Calculated properties

crystal & symmetry & case & functional & remark & surface energy [J/m2] \\
\hline
TaNb2Co9 & R-3m & (0001) surface, 12.3 Å film & DFT (r2SCAN) & - & 2.2 \\
BeZn3SeTe3 & Cm & (010) surface, 10.3 Å film & DFT (PBEsol) & - & 0.3 \\
Hf5MoFe4 & P4/mmm & (110) surface, 8.8 Å film & PET-OMat-S (machine-learned potential) & - & 2.1 \\
Pt2GeSi & Pmc21 & (010) surface, 12.0 Å film & DFT (r2SCAN) & - & 1.9 \\
Nb5WMn4 & P4/mmm & (110) surface, 8.7 Å film & MACE-MPA-0 (machine-learned potential) & - & 2.1 \\
CuGa2Te4 & I-42m & (101) surface, 15.5 Å film & HISS & doubtful: it includes the strain energy of another functional's geometry & 0.4 \\
CaPtAuAl2 & P4/nmm & (100) surface, 6.4 Å film & DFT (PBEsol) & - & 1.1 \\
YTaN2O & Pmc21 & (010) surface, 12.2 Å film & vdW-DF3-opt2 & doubtful: it includes the strain energy of another functional's geometry & 1.1 \\
NiAgCu4Al2 & R3m & (11-20) surface, 8.3 Å film & DFT (PBEsol) & - & 1.5 \\
Cd2HgSSe2 & P3m1 & (11-20) surface, 10.6 Å film & DFT (PBEsol) & - & 0.3 \\
Y3CoTe & P21/m & (010) surface, 3.9 Å film & DFT (PBEsol) & - & 1.1 \\
Ti2CoCu & Fm-3m & (110) surface, 8.4 Å film & hybrid DFT (HSE06) & doubtful: it includes the strain energy of another functional's geometry & 1.8 \\